DFT results

| Crystal | Symmetry | Theory | Remark | Result |
|---|---|---|---|---|
| W3Nb | Cmcm | DFT-PBEsol | - | room-temperature resistivity 4.2 micro-ohm cm |
| Ga1 Ge1 K1 | #194 | BEEF-vdW | doubtful: the smearing may have much effect on the result; without LO-TO splitting | ω_max(Γ) 215 cm-1 |